{"compound": "AlGa7Sb4As4", "space_group": "Pm, no. 6", "method": "r2SCAN+rVV10", "calculated bandgap energy [eV]": 0.27}
{"compound": "NaLi2Ba4AgB4S12", "space_group": "Pc", "method": "DFT-HSE06", "calculated bandgap energy [eV]": 3.52}
{"compound": "PF3·2HF", "space_group": "P1, no. 1", "method": "DFT-HSE06", "calculated bandgap energy [eV]": 7.58}
{"compound": "SnLi6Ge", "space_group": "P4/mmm, no. 123", "method": "DFT-PBEsol", "calculated bandgap energy [eV]": 0.00}
{"compound": "Ti4Ta2O13", "space_group": "C2/c", "method": "r2SCANh", "calculated bandgap energy [eV]": 3.36}
{"compound": "Rh5Ga3O12", "space_group": "R3, no. 146", "method": "DFT-HSE06", "calculated bandgap energy [eV]": 3.21}
{"compound": "PdLi2C6", "space_group": "R-3m, no. 166", "method": "DFT-HSE06", "calculated bandgap energy [eV]": 4.12}
{"compound": "In4Rb9As7", "space_group": "Cmce, no. 64", "method": "DFT-HSE06", "calculated bandgap energy [eV]": 1.06}
{"compound": "HoLiS2", "space_group": "Fd-3m, no. 227", "method": "DFT-HSE06", "remark": "4f levels left out", "calculated bandgap energy [eV]": 2.81}
{"compound": "Sr6YAl(BO3)6", "space_group": "R-3", "method": "DFT-HSE06", "calculated bandgap energy [eV]": 6.82}
{"compound": "Ti5Si2P2", "space_group": "Cmce, no. 64", "method": "DFT-PBEsol", "calculated bandgap energy [eV]": 0.00}
{"compound": "NbBa2TlO6", "space_group": "R-3, no. 148", "method": "G0W0 with spin-orbit coupling", "calculated bandgap energy [eV]": 3.92}